DFT results

formula	space group	system	observed	method	remark	result
low cristobalite (O₂Si)	-	(100) surface plane, 5.0 Å film	O2Si (amorphous): electron affinity = 0.9 eV (300 K, approximate)	HSE06@PBE	-	electron affinity 2.29 eV
tetragonal O₂Zr(100) surface	-	9.0 Å film	O2Zr (phase not stated): electron affinity = 2.5 eV	GGA-PBEsol	-	electron affinity 2.13 eV
CN₂Ta₃	P6̄m2	neutral Hᵢ, 24-atom cell, from the pure elements	-	GGA-PBE	-	formation energy 0.03 eV
Al₄Ga₂SSe₅	-	sheet	-	PBE0@PBE	-	computed band gap 3.55 eV
Ge₄N₈SiSn	R3m	-	-	r²SCAN	-	hole mass (harmonic mean over directions) 0.731 m_e
I₂Sr(100) surface	Pnma	6.3 Å film	-	PBE+D4	-	ionization energy 6.45 eV
NbO₄Ru(100) surface	Cmmm	9.7 Å film	-	GGA-PBE	doubtful: it includes the strain energy of another functional's geometry	surface energy 1.04 J/m2
Al₆BaHfNi₄	P6/mmm	Co_Ni (site 1 of 2), 1 in 12	-	GGA-PBEsol	-	density of states within about 0.4 eV of the Fermi level 0.634 states/eV per atom; net spin moment of the cell 0.001 μB; largest spin moment on one atom 0.000 μB; spin polarisation near the Fermi level -1.62 %
ordered Cs₀.₅Rb₀.₅O	Imm2	neutral Rbᵢ, 32-atom cell	-	GGA-PBEsol	-	largest shift of a host atom 0.495 Å
Ga2AlAs3	P1	Cd substituting for Ga (site 4 of 4), 1 in 8	-	GGA-PBE	-	lattice constant a 4.077 Å; lattice constant b 7.081 Å; lattice constant c 10.85 Å; mean distance from the doped site to its 4 nearest neighbours 2.609 Å; change in volume per atom 1.486 %
Cd₄MgO₆Zn	Cm	-	-	GGA-PBEsol	-	mean distance from Mg to its 4 nearest neighbours 1.969 Å; mean distance from Cd to its 4 nearest neighbours 2.204 Å
hcp Co	P63/mmc	(0001) surface, 17.8 Å film	-	GGA-PBEsol	-	density of states within about 0.2 eV of the Fermi level 0.859 states/eV per atom; spin polarisation near the Fermi level -63.92 %; largest spin moment on one atom 1.685 μB
N₃NbTi₂(001) surface	I4/mmm	6.5 Å film	-	revPBE	doubtful: it includes the strain energy of another functional's geometry	surface energy 1.12 J/m2
Ba3GaN3	-	(0001) film, about 8 Å thick (on the ordered crystal's own axes), with Al for the outermost Ga	-	HSE	-	computed smallest direct gap 1.548 eV
AlBr₅ClSc	P1	-	-	PET-OMat-S (machine-learned potential)	-	bulk modulus 24 GPa
SrPd5	P6/mmm	La substituting for Sr, 1 in 6	-	GGA-PBEsol	-	density of states within about 0.4 eV of the Fermi level 0.821 states/eV per atom
S₂Se₃Sn₃Te	Cm	sheet, 1 layer	-	PBE+D3(BJ)	-	formation energy -0.27 eV/atom
SnGeSTe	R3m	Se substituting for Te, 1 in 7	-	PBE0	-	computed widest gap near the Fermi level 1.327 eV; computed gap between filled and empty levels 1.327 eV
brucite H₂MgO₂	-	sheet, 2 layers	-	HSE06@PBE	-	computed band gap 5.05 eV
TaW3Si8	Cmmm	(010) surface, 11.8 Å film	-	LDA	doubtful: it includes the strain energy of another functional's geometry	surface energy 2.74 J/m2
Mn2Fe3	C2/m	-	-	GGA-PBEsol	-	net magnetic moment 1.60 μB/atom
InScO3	R3c	(11-20) surface, 8.2 Å film	-	HSE	-	ionization energy 7.49 eV
Al₄TaTi	Amm2	-	-	GGA-PBEsol	-	density of states within about 0.2 eV of the Fermi level 0.427 states/eV per atom
AgGdS₂	R3m	-	-	MACE-MPA-0 (machine-learned potential)	-	shear modulus (Hill average) 8.60 GPa; Young's modulus (Hill average) 23.96 GPa; elastic constant C11 74.10 GPa; elastic constant C12 43.54 GPa; elastic constant C13 25.13 GPa; elastic constant C33 35.77 GPa